Within r²SCAN, RuCoY4 [C2/c, No. 15] is found to have a ⟨q_Bader⟩(Y) of 1.24 e, a ⟨q_Bader⟩(Co) of -2.09 e and a ⟨q_Bader⟩(Ru) of -2.88 e.

Sn2Pt2TaSc [Pmn2_1, No. 31] was studied in r²SCAN, where its ⟨q_Bader⟩(Sc) equals 1.64 e, its ⟨q_Bader⟩(Ta) equals 1.56 e, its ⟨q_Bader⟩(Pt) equals -1.88 e and its ⟨q_Bader⟩(Sn) equals 0.28 e.

TiMn2Si [P4/mmm, No. 123] was studied in r²SCAN, where its ⟨q_Bader⟩(Mn) equals -0.21 e, its ⟨q_Bader⟩(Ti) equals 1.20 e and its ⟨q_Bader⟩(Si) equals -0.79 e.

Hf2TiAlN [P4/mmm] was studied in r²SCAN, where its ⟨q_Bader⟩(Hf) equals 1.10 e, its ⟨q_Bader⟩(Ti) equals 1.01 e, its ⟨q_Bader⟩(Al) equals -1.13 e and its ⟨q_Bader⟩(N) equals -2.08 e.

Within r²SCAN, MgCu2-type Ni2Np is found to have a ⟨q_Bader⟩(Np) of 0.98 e and a ⟨q_Bader⟩(Ni) of -0.49 e.

ordered Ba0.5Sr0.5InGe [P-3m1, No. 164] was studied in r²SCAN, where its ⟨q_Bader⟩(Ba) equals 1.19 e, its ⟨q_Bader⟩(Sr) equals 1.39 e, its ⟨q_Bader⟩(In) equals -0.24 e and its ⟨q_Bader⟩(Ge) equals -1.05 e.

Within r²SCAN, VMgAgO4 [I-4, No. 82] is found to have a ⟨q_Bader⟩(Ag) of 0.70 e, a ⟨q_Bader⟩(Mg) of 1.76 e, a ⟨q_Bader⟩(V) of 2.25 e and a ⟨q_Bader⟩(O) of -1.18 e.

Within r2SCAN+rVV10, YS2Cl2 [P-1, No. 2] is found to have a ⟨q_Bader⟩(Y) of 2.09 e, a ⟨q_Bader⟩(S) of -0.31 e and a ⟨q_Bader⟩(Cl) of -0.73 e.

UNa4S5 [I4/m, No. 87] was studied in r²SCAN, where its ⟨q_Bader⟩(Na) equals 0.86 e, its ⟨q_Bader⟩(U) equals 2.20 e and its ⟨q_Bader⟩(S) equals -1.13 e.

BaTa12S16 [Cm] was studied in r²SCAN, where its ⟨q_Bader⟩(Ba) equals 1.59 e, its ⟨q_Bader⟩(Ta) equals 1.43 e and its ⟨q_Bader⟩(S) equals -1.17 e.

Al2InRbCl8 [R-3, No. 148] was studied in r2SCAN+rVV10, where its ⟨q_Bader⟩(Rb) equals 0.89 e, its ⟨q_Bader⟩(In) equals 0.85 e, its ⟨q_Bader⟩(Al) equals 2.46 e and its ⟨q_Bader⟩(Cl) equals -0.83 e.

Within r²SCAN, VNi2Pt5 [Pbam] is found to have a ⟨q_Bader⟩(V) of 1.41 e, a ⟨q_Bader⟩(Ni) of 0.35 e and a ⟨q_Bader⟩(Pt) of -0.42 e.

MnBi4Te7 [C2/m, No. 12] was studied in r2SCAN+rVV10, where its ⟨q_Bader⟩(Bi) equals 0.80 e, its ⟨q_Bader⟩(Mn) equals 1.00 e and its ⟨q_Bader⟩(Te) equals -0.60 e.

YGdF6 [P-6, No. 174] was studied in r²SCAN, where its ⟨q_Bader⟩(Gd) equals 2.36 e, its ⟨q_Bader⟩(Y) equals 2.42 e and its ⟨q_Bader⟩(F) equals -0.80 e.

Within r2SCAN+rVV10, InSrCsBr6 [P312, No. 149] is found to have a ⟨q_Bader⟩(Cs) of 0.87 e, a ⟨q_Bader⟩(Sr) of 1.59 e, a ⟨q_Bader⟩(In) of 1.55 e and a ⟨q_Bader⟩(Br) of -0.67 e.

C12H6F4 [P-1, No. 2] was studied in r2SCAN+rVV10, where its ⟨q_Bader⟩(C) equals 0.18 e, its ⟨q_Bader⟩(H) equals 0.08 e and its ⟨q_Bader⟩(F) equals -0.68 e.

Within r2SCAN+U, MnNa4SbO6 [P1, No. 1] is found to have a ⟨q_Bader⟩(Na) of 0.86 e, a ⟨q_Bader⟩(Mn) of 1.79 e, a ⟨q_Bader⟩(Sb) of 2.94 e and a ⟨q_Bader⟩(O) of -1.36 e.

Within r2SCAN+rVV10, Tl3Nd2YTe6 [C2/m] is found to have a ⟨q_Bader⟩(Tl) of 0.50 e, a ⟨q_Bader⟩(Nd) of 1.75 e, a ⟨q_Bader⟩(Y) of 1.85 e and a ⟨q_Bader⟩(Te) of -1.14 e.

TlAgC2O6 [R-3, No. 148] was studied in r²SCAN, where its ⟨q_Bader⟩(Tl) equals 1.75 e, its ⟨q_Bader⟩(Ag) equals 0.79 e, its ⟨q_Bader⟩(C) equals 2.36 e and its ⟨q_Bader⟩(O) equals -1.21 e.

NpCsTe2 [P6_3/mmc, No. 194] was studied in r2SCAN+rVV10, where its ⟨q_Bader⟩(Cs) equals 0.75 e, its ⟨q_Bader⟩(Np) equals 1.69 e and its ⟨q_Bader⟩(Te) equals -1.22 e.

Within r²SCAN, Ti2IrGa3 [P63/mmc] is found to have a ⟨q_Bader⟩(Ti) of 1.29 e, a ⟨q_Bader⟩(Ir) of -1.89 e and a ⟨q_Bader⟩(Ga) of -0.23 e.

MnMg14CuO16 [Pmmm, No. 47] was studied in r2SCAN+U, where its ⟨q_Bader⟩(Cu) equals 0.98 e, its ⟨q_Bader⟩(Mg) equals 1.74 e, its ⟨q_Bader⟩(Mn) equals 1.57 e and its ⟨q_Bader⟩(O) equals -1.69 e.

Within r2SCAN+U, K2Mn3(SO4)3(OH)2·2H2O [Cmc2_1, No. 36] is found to have a ⟨q_Bader⟩(K) of 0.90 e, a ⟨q_Bader⟩(Mn) of 1.60 e, a ⟨q_Bader⟩(H) of 0.62 e, a ⟨q_Bader⟩(S) of 4.07 e and a ⟨q_Bader⟩(O) of -1.41 e.

C8H12N2O5 [P-1, No. 2] was studied in r2SCAN+rVV10, where its ⟨q_Bader⟩(C) equals 0.86 e, its ⟨q_Bader⟩(H) equals 0.15 e, its ⟨q_Bader⟩(O) equals -1.21 e and its ⟨q_Bader⟩(N) equals -1.30 e.